DFT results

At the LDA level, the F₆LiV (1 0 0) surface (C2/m) (film thickness 11.3 Å) shows an electron affinity χ of 7.21 eV. At the PBEsol+SOC level, the (100) surface of U2Ir2Sn (P4/mbm) (3.8 Å film) shows a surface energy σ of 1.94 J/m2.